{"formula": "infinite-layer SrCuO2", "sg": "P4/mmm", "case": "Cu 2p XPS peak, reference: copper, in space group 225", "xc": "DFT (r2SCAN)", "electron binding energy with the Fermi level taken as zero [eV]": 931.71, "binding energy shift ΔE_B [eV]": -0.99, "initial-state shift [eV]": 0.20, "final-state screening contribution to the chemical shift [eV]": -1.19}
{"formula": "Cu2GaAlS4", "sg": "I-4", "xc": "DFT (r2SCAN)", "linear thermal expansion coefficient α_a at 300 K [ppm/°C]": 10.4, "axial thermal expansivity (1/b)(db/dT) at 300 K [ppm/°C]": 10.4, "c-axis CTE at 300 K [ppm/°C]": 5.8}
{"formula": "tetragonal Rb2HgSnTe4", "sg": "I-42m", "case": "mobile holes (h⁺)", "xc": "HSE06 + SOC", "max. power factor/τ (T = 300 K) [×10¹⁰ W/(m K² s)]": 7.9, "max. power factor/τ (T = 600 K) [×10¹⁰ W/(m K² s)]": 20, "max. power factor/τ (T = 900 K) [×10¹⁰ W/(m K² s)]": 29}
{"formula": "tetragonal LaAgOSe", "sg": "P4/nmm", "xc": "DFT (r2SCAN)", "maximum phonon frequency [cm^-1]": 524, "maximum ω_LO(Γ) [cm^-1]": 524, "⟨ω_ph⟩ [cm^-1]": 173, "Debye temp. (from avg. phonon frequency) [K]": 332, "largest frequency gap in the phonon band structure [cm^-1]": 66, "zero-point energy [meV per atom]": 32.2}